Calculated properties

PBEsol run on boron nitride (space group P6_3mc), B4 structure, fully relaxed (pure) shear in the (0001)[1-100] system (remark: not checked against measurements; in r2SCAN an instability sets in before the peak; the crystal gives way abruptly) finished: engineering shear strain γ at the ideal shear strength = 29.8 %
rev-vdW-DF2 run on sublimation Ti2(C11H17)2F6(s) → Ti2(C11H17)2F6(g) (C11H17 has SMILES CCc1c(C)c(C)[c-](C)c1C), 8 formula units per primitive cell of the P21/c molecular crystal (remark: this method missed its lab check on differences between like compounds; this functional's sublimation energies depend on the pseudopotentials) finished: static sublimation energy without vibrational contributions = 156.8 kJ/mol, approximate solid-to-gas enthalpy change at 298 K (static energy change − 2RT) = 151.8 kJ/mol, energy cost of breaking up the lattice into free molecules without geometry relaxation = 164.2 kJ/mol, ΔE_intra (crystal conformation → relaxed gas-phase conformation) = -7.4 kJ/mol
PBEsol run on α-cristobalite SiO2(101) with 4.9 single silanols per nm², band of the O-H stretch of weakly hydrogen-bonded OH bonded to Si (the lower in wavenumber of 2 such; one mode per cell) at the reacting site before the step O-H* + SiH2I2 → O-SiH2I* + HI, 1.6 nm² cell (remark: such values missed their lab check in r2SCAN+rVV10) finished: harm. freq. = 3493 1/cm
LAK on r²SCAN geometries run on amorphous 1:3:6 indium-gallium-zinc oxide, O atom (bonded to 3 Ga at 1.89 to 1.90 Å), defect-free quenched configuration #7 (remark: such values missed their lab check; a learned potential made the glass) finished: ¹⁷O quadrupolar coupling constant C_Q = 5.73 MHz